Calculated properties

## Ge5Te2S8 (space group I-4)
r2SCAN, harmonic results
lowest Γ-point optical phonon frequency (r2SCAN, negative if imaginary): 43 1/cm
frequency of the top phonon branch at Γ at the r2SCAN level, ignoring LO-TO splitting: 399 1/cm
lowest cell-doubling phonon frequency (r2SCAN, negative if imaginary): 29 1/cm
max. imag. phonon freq. (r2SCAN, listed as negative, 0 if none): 0 1/cm
maximum phonon frequency (r2SCAN): 408 1/cm
first moment of the normalized r2SCAN phonon density of states: 208 1/cm

## trigonal Cu1 Lu1 Se2 (space group #156)
r2SCAN, harmonic results
lowest Γ-point optical phonon frequency (r2SCAN, negative if imaginary): 74 1/cm
frequency of the top phonon branch at Γ at the r2SCAN level, ignoring LO-TO splitting: 215 1/cm
lowest cell-doubling phonon frequency (r2SCAN, negative if imaginary): 30 1/cm
max. imag. phonon freq. (r2SCAN, listed as negative, 0 if none): 0 1/cm
maximum phonon frequency (r2SCAN): 230 1/cm
first moment of the normalized r2SCAN phonon density of states: 130 1/cm